First-principles data

[r2SCAN+rVV10] F-terminated Si(100)-(2×1) (one F per dimer atom), etch step F(g) → F (on the site's own Si), with the surface's Si-Si parted (the first reaction of F• near the Si-Si dimer bond of (*Si)2(*SiF)SiF; biaxially strained by -2%), computational cell spanning 1.14 nm² in the surface plane: zero-point vibrational energy (ZPVE) contribution to the reaction energy from isolated reactants to product = 0.06 eV
[r2SCAN+rVV10] (0001) surface of cobalt carrying 1.2 F per nm² on the terrace, etch step *CoF + *F → CoF2(g) (the Co is an adatom, and takes F from the terrace), simulation cell with a 0.84 nm² cross-section parallel to the surface (remark: the initial surface has a lower form; the open-shell product is less sure): ΔZPE of reaction with the products at infinite separation = -0.01 eV
[r2SCAN+rVV10] (0001)-oriented α-quartz (SiO2) with 9.7 × 10¹⁴ geminal surface hydroxyls per cm², etch step (*O)SiF3 + HCl(g) + NH3(g) → *OH + NH3(g) + SiClF3(g) (HCl breaking the last Si-O back bond, with NH3 as the proton's relay; once the site has reacted with 1 HF), computational cell spanning 1.44 nm² in the surface plane: zero-point contribution to ΔE_rxn from separated reactants to separated products = 0.11 eV
[r2SCAN+rVV10] NH2- and H-covered (10-10) face of GaN (one NH2 on each topmost gallium, one H on each topmost nitrogen), etch step *NH + HBr(g) → Br (held as an anion, near the surface but with no covalent bond to it) + *NH-H (HBr splitting its H-Br bond), computational cell spanning 0.99 nm² in the surface plane: zero-point vibrational energy (ZPVE) contribution to the reaction energy from isolated reactants to product = 0.12 eV
[r2SCAN+rVV10] a-Ta2O5 surface, OH coverage 4.7 nm⁻², reaction O-H* + O-Ta(NtBu)(NEt2)2* → (O)2Ta(NtBu)(NEt2)* + HNEt2 (later ligand exchange; following O-H* + Ta(NtBu)(NEt2)3 → O-Ta(NtBu)(NEt2)2* + HNEt2; the grafted Ta is bonded to one O of the surface), cell cross-section 1.27 nm² parallel to the surface (remark: may be largely strain; one patch of a glass that a learned potential made; other bonds change too; the starting surface has a lower form): ΔZPE of reaction (to separated products) = 0.03 eV
[r2SCAN+rVV10] adsorbate-free bixbyite In2O3(111), etch step *InBr + HBr(g) → *InBr-Br + H (on 1 O), where Br is shared with In (HBr splitting its H-Br bond; once the site has reacted with 1 HBr), computational cell spanning 1.78 nm² in the surface plane (remark: other bonds change too; the product isn't quite the equation's): zero-point vibrational energy (ZPVE) contribution to the reaction energy from isolated reactants to product = 0.15 eV
[r2SCAN+rVV10] amorphous Si3N4 surface terminated with 4.3 NH2 and 4.3 NH per nm², etch step (*N)SiF3 + HF(g) + H2O(g) → *NH + H2O(g) + SiF4(g) (HF breaking the last Si-N back bond, with H2O as the proton's relay; once the site has reacted with 2 HF), at the Si atom initially coordinated to three F at 1.58, 1.58 and 1.58 Å and one N at 1.67 Å, breaking the 1.67 Å bond, 1.16 nm² supercell (remark: its edge-sharing tetrahedra may be unusually reactive; one patch of a glass that a learned potential made; one site of one small amorphous model; the surface is metastable, as it has a lower form): zero-point contribution to ΔE_rxn from separated reactants to separated products = 0.08 eV
[r2SCAN+rVV10] hydroxylated monoclinic HfO2(-111) surface bearing 2.3 terminal OH and 2.3 bridging OH per nm², reaction O-H* + NbCl5 → O-NbCl4* + HCl (first ligand exchange), calculated in a cell of 1.31 square nanometers (remark: a surface atom is also pulled from its site; other bonds change too): change in zero-point energy from isolated reactants to isolated products = -0.14 eV
[r2SCAN+rVV10] fluorinated alpha-Al2O3(0001), 15.3 F/nm², ligand transfer F* + SiBr4 → Br* + SiFBr3, which hands Br to a top Al atom (originally bonded to 3 O and 3 F), simulation cell with a 1.37 nm² cross-section parallel to the surface (remark: a surface atom is also pulled from its site; the product has a lower form): zero-point vibrational energy correction to the overall reaction energy, separated reactants to separated products = -0.01 eV
[r2SCAN+rVV10] H-covered Ge(001)-2×1, reaction GeCl4(g) + H* → GeCl3* + HCl(g) (exchange with a surface group; the two bonds swap partners) at a surface Sn atom next to Ge, 2.56 nm² cell: zero-point vibrational energy (ZPVE) correction to the reaction energy between separated reactants and separated products = -0.02 eV
[r2SCAN+rVV10] clean platinum (111) surface, reaction SiH4 → SiH3* + H* (dissociative adsorption), cell cross-section 1.07 nm² parallel to the surface (remark: its electronic state is in doubt; other bonds change too): zero-point correction to ΔE_rxn, from the separated reactants to the product = -0.09 eV
[r2SCAN+rVV10] hydroxylated rutile-phase SnO2(110) bearing 4.7 terminal and 4.7 bridging OH groups per nm², reaction O-H* + Ga(NMe2)3 → O-Ga(NMe2)2* + HNMe2 (first ligand exchange), cell cross-section 1.29 nm² parallel to the surface (remark: sensitive to the slab's thickness): zero-point vibrational energy (ZPVE) correction to the reaction energy between separated reactants and separated products = 0.00 eV
[r2SCAN+rVV10] otherwise H-covered diamond(111), reaction F* + H* → HF(g) (recombinative desorption) at two neighbouring top atoms (C-F and C-H), 0.88 nm² cell (remark: a structure isn't fully relaxed): ΔZPE of the reaction to the separated products = -0.19 eV